Simulation summary

Compound, Symmetry, Functional, Result, expt.
monoclinic CsRb2I6Br, "Cm, no. 8", r²SCAN+rVV10, volume 43.8 Å³/atom, -
tetragonal SrPt2Al2, "I4/mmm, no. 139", DFT (PBEsol), calculated bandgap 0.00 eV, -
orthorhombic trichromium dicarbide, "Cmcm, no. 63", DFT (PBEsol), density 6.89 g cm⁻³; density of states at the Fermi energy 0.68 per eV per atom, "Cr3C2 (D5_10 type, Pnma): density = 6.7 g/cm³ (X-ray)"
rhombohedral cesium lead trifluoride, -, HSE06 hybrid DFT, calculated direct band gap 4.78 eV, -
orthorhombic CaAl2Se4, "Cccm, no. 66", DD-r²SCANH with spin-orbit coupling, DD-r2SCANH minimum direct gap minus fundamental gap 0.08 eV, -
monoclinic Li2SeO4·H2O, "P2_1, no. 4", r2SCAN meta-GGA, density 2.60 g cm⁻³; formation energy ΔEcp relative to the most competing phases 2 meV per atom; cohesive energy (E_coh) 3.87 eV/atom, density = 2.565 g/cm³
LiLa2FeO6, R-3, r²SCAN+U, density 6.43 g cm⁻³; formation energy ΔEcp relative to the most competing phases -28 meV per atom, -
TiVBe2Si2, P-3m1, r2SCAN meta-GGA, ω_max(Γ) without LO-TO splitting 718 cm⁻¹; frequency of the lowest-lying optical mode 213 cm⁻¹; phonon ω_rms 407 cm⁻¹, -
orthorhombic WNiPt, "Imm2, no. 44", r2SCAN meta-GGA, ΔHf -0.21 eV/atom, -
cubic LiCuSb, "F-43m, no. 216", "r²SCAN, from the optical spectrum", intraband plasma energy ħω_p 6.67 eV, -
Ra3Ga3NbSi2O14, P1, r2SCAN meta-GGA, ΔHf -2.79 eV/atom, -
InSnP, P3m1, r2SCAN meta-GGA, ΔHf -0.17 eV/atom, -
tetragonal Sr3HfCu2Sb4, "I-42d, no. 122", r2SCAN meta-GGA, volume 30.1 Å³/atom, -
hexagonal LaVGe3, "P6_3/mmc, no. 194", r²SCAN+rVV10, volume 19.5 Å³/atom, -
Na3V5O14, P31m, HSE06 hybrid DFT, calculated direct band gap 3.70 eV, -
trigonal Na5Cr(PO4)2F2, "P-3, no. 147", r²SCAN+U, density 3.07 g cm⁻³; formation energy ΔEcp relative to the most competing phases -11 meV per atom, -